Simulation summary

With DFT (r2SCAN), we obtain for V2Cr3Si (Cmcm) a volume of 13 Å^3/atom.
Calculations on TiCrAs (P-62m) (double counting: fixed, kelvin: 600) with PBEsol+DMFT at 600 K with a fixed double counting, paramagnetic yield a paramagnetic DMFT band gap of 0.0 eV, an effective mass enhancement from dynamical mean-field theory of 2.50, a γ_DMFT per f.u. of 16.4 mJ/(mol K²), a long-time local moment from DMFT of 1.50 μ_B and a DMFT local moment μ_loc (instantaneous) of 2.51 μ_B.
With DFT (r2SCAN), we obtain for CaLa3Mg5 (P4/nmm) a density of 3.51 g/cc, a decomposition energy (negative if stable) of 9 meV atom⁻¹, an E_coh per atom of 2.61 eV/atom and a Fermi-level density of states of 0.79 per eV per atom.
Calculations on NiSi3 (R-3m) with DFT (r2SCAN) yield a density of 4.17 g/cc, a decomposition energy (negative if stable) of 200 meV atom⁻¹, an E_coh per atom of 4.73 eV/atom and a Fermi-level density of states of 0.36 per eV per atom.